Calculated properties

Sc2O2S (scandium oxysulfide) (I4/mmm) by MACE-MPA-0 (machine-learned potential) (remark: without LO-TO splitting) => highest optical phonon frequency at Γ 578 cm⁻¹
Li4CoZnIn2 (R3m), -0.8% biaxial strain in the (10-10) plane by DFT-PBEsol => electronic DOS in a window of about ±0.2 eV centered on the Fermi energy 0.445 states/eV per atom, strain-induced change in total energy 0.674 meV atom⁻¹, average in-plane stress (tensile positive) -0.944 GPa
D022 tantalum trialuminide, -1% uniaxial strain along [110] by DFT-PBEsol => lowest optical-branch frequency at the BZ center (negative for an imaginary mode) 163.1 cm⁻¹
S1 Se1 Zr1 (P3m1) by GFN1-xTB (tight binding) (remark: doubtful: it relaxed to a cell whose proportions differ from the given one's by over 8%; without LO-TO splitting) => highest optical phonon frequency at Γ 248 cm⁻¹
MoIr (P-3m1) by DFT-PBE => electronic DOS in a window of about ±0.2 eV centered on the Fermi energy 0.982 states/eV per atom
Al2 Ga1 In1 N4 (P4/mmm) by DFT-PBE => calculated energy band gap 1.18 eV
MnNiCl2I2 (Cm), +1.6% uniaxial strain along [001] by DFT (LDA) => V/N 23.0 Å³/atom
In2 S1 Se1 (P-6m2), P-6m2 order with 33% unlike pairs by DFT (LDA) => calculated energy band gap 0.27 eV
Ru2Co3Ni3 (P-4m2), on the lattice of Fe2Co3Ni3 by DFT-PBE => electronic DOS in a window of about ±0.2 eV centered on the Fermi energy 1.560 states/eV per atom, near-EF spin polarization -5.94 %, highest spin moment of any atom 1.323 μ_B
KAuF4 (I4/mcm) by DFT-PBE => E_form -1.79 eV/atom
C6 Ge1 Si7 (R3m), at 4 GPa by r2SCAN+rVV10 => electronic DOS in a window of about ±0.4 eV centered on the Fermi energy 0.115 states/eV per atom
Ga1 In2 Lu1 (P4/mmm) by revTPSS (remark: doubtful: it includes the strain energy of another functional's geometry) => E_form -0.43 eV/atom
cubic potassium bromoplatinate by DFT-PBE (remark: doubtful) => εs 10.9
Cs1 Nb2 O7 Sc1 (P4/mmm) by MACE-MPA-0 (machine-learned potential) (remark: without LO-TO splitting) => highest optical phonon frequency at Γ 868 cm⁻¹
hexagonal MnCoGe (P63/mmc), +1.6% biaxial strain in the (0001) plane by DFT-PBE => (0001) out-of-plane strain -0.813 %
Mo1 S2 Se2 Sn1, two-dimensional (2D) nanosheet by hybrid DFT (HSE06) => calculated energy band gap 0.00 eV
Co1 Ir1 Si2 (P21), -1.2% uniaxial strain along [001] by DFT-PBE => strain-induced change in total energy 0.921 meV atom⁻¹, uniaxial stress (+ tensile, − compressive) -2.000 GPa
Sr2TaSnO6 (P4/mmm) by MACE-MPA-0 (machine-learned potential) => compression modulus 93 GPa
6H-ZnS (P63mc), -3% uniaxial strain along [0001] by DFT (LDA) => strain-induced change in total energy 7.167 meV atom⁻¹, uniaxial stress (+ tensile, − compressive) -4.030 GPa
Mn1 O7 Rb1 Ta2 (Pmc21) by PBE+U => V/N 14.0 Å³/atom
Mg5 O6 Sn1 (Cm) by DFT-PBEsol => E_form -2.33 eV/atom
Ge1 Mo1 Si3 W1 (P4mm), +3.6% biaxial strain in the (001) plane by LAK => electronic DOS in a window of about ±0.4 eV centered on the Fermi energy 0.100 states/eV per atom
Nb2O5 (Pmmn), -1% biaxial strain in the (010) plane by DFT-PBEsol => longest O–X distance (X = first-shell neighbor) 2.211 Å, (010) out-of-plane strain 0.873 %
La3AlO6 (R-3) by SCAN (remark: doubtful) => hole conductivity effective mass (directional harmonic mean) 2.422 m_e
Hf3 O8 Zr1 (P2/m), at 3 GPa by hybrid DFT (HSE06) => calculated smallest direct gap 5.400 eV
ReMoSe4 (P-6m2) by rSCAN => calculated energy band gap 0.00 eV
Al1 In1 N2 (Pmn21), at 4.5 GPa by LAK => calculated smallest direct gap 1.801 eV [measured: Al0.5In0.5N (alloy, wurtzite, P63mc): optical gap = 2.56 eV (film, sputtered on sapphire, degenerate n-type 10^20-10^21 cm-3, Burstein-Moss shifted)]
Al1 N2 Sc1 (R-3m) by MACE-MPA-0 (machine-learned potential) => E_form -1.55 eV/atom
Li2GeMoO6 (R-3), +1.5% shear strain between [11-20] and [1-100] by DFT-PBEsol (remark: without LO-TO splitting) => highest optical phonon frequency at Γ 858 cm⁻¹
ZnAuScO4 (R3m) by DFT-PBEsol => E_form -1.57 eV/atom
Al1 Fe1 O4 Zn1 (Imma) by DFT (r2SCAN) => highest spin moment of any atom 4.140 μ_B
Mg2V2Nb2O9 (P-3c1) by PBE+U => V/N 11.5 Å³/atom